First-principles data

Crystal & Space group & Case & Method & Result \\
\hline
Cu$_{5}$Sn & Cmmm, No. 65 & at 4 GPa & DFT (r2SCAN) & N(E) within ~0.2 eV of E$_{F}$ 0.270 states/eV per atom \\
ReMo$_{3}$S$_{7}$Se & P3m1, No. 156 & - & DFT-LDA & N(E) within ~0.4 eV of E$_{F}$ 0.363 states/eV per atom; near-E$_{F}$ spin polarization 6.46 %; largest atomic spin magnetic moment 0.323 μB \\